ordered BiSbSe0.5S1.5Te, two-dimensional structure / DFT-PBE (remark: doubtful: it includes the strain energy of another functional's geometry) / enthalpy of mixing from the two-dimensional end members BiSbSe2Te and BiSbS2Te of the same structure type: -0.943 meV per atom